Simulation summary

Q: What does r²SCAN give for a single oxygen vacancy near the interface between (100)-oriented orthorhombic Hf0.5Zr0.5O2 and the amorphous SiO2 beneath it (3.0 Å into the orthorhombic Hf0.5Zr0.5O2 from interface 2, at a site bonded to 2 Hf + 1 Zr) (remark: one site in one model; shallow levels aren't counted)?
A: The preferred charge state with EF at the top of the valence band of orthorhombic Hf0.5Zr0.5O2 is 2 e and the thermodynamically stable charge state at EF = E_CBM of orthorhombic Hf0.5Zr0.5O2 is 0.00 e.